First-principles data

formula	space group	case	method	result
YNi3AlB	P6/mmm	-	DFT (r2SCAN)	incompressibility 156 GPa
copper germanium telluride (Cu2GeTe3)	Imm2	-	r2SCAN+rVV10	Cu 3d PDOS at EF (states/eV/Cu atom) 0.099; Ge 4s PDOS at EF (states/eV/Ge atom) 0.054; Ge 4p PDOS at EF (states/eV/Ge atom) 0.076; Te 5s PDOS at EF (states/eV/Te atom) 0.007; Te 5p PDOS at EF (states/eV/Te atom) 0.18
Nb6MoPt	Pm-3	-	DFT (r2SCAN)	niobium 4d occupation number per atom 4.2; occupied Nb 4d band centre relative to EF -2.01 eV; molybdenum 4d occupation number per atom 5.2; occupied Mo 4d band centre relative to EF -1.93 eV; platinum 5d occupation number per atom 8.7; occupied Pt 5d band centre relative to EF -4.26 eV
CsBaZnF6	Imma	-	hybrid DFT (HSE06)	calculated Eg 1.6 eV
ordered Hf0.5Zr0.5Ag3	Pmm2	-	DFT (r2SCAN)	calculated Eg 0.0 eV
Rb3NpSe4	P2/c	237Np Mössbauer spectroscopy	r2SCAN+rVV10	isomer shift at Np nuclei (NpAl2 standard) -13 mm/s
TlYZnSe3	Cmcm	-	r2SCAN+rVV10	splitting of the top two valence bands 0.29 eV
La2Ag4ZnGa3	P-4m2	-	DFT (r2SCAN)	product of resistivity and electron mean free path along the least favourable axis 22.6 ×10⁻¹⁶ Ω m²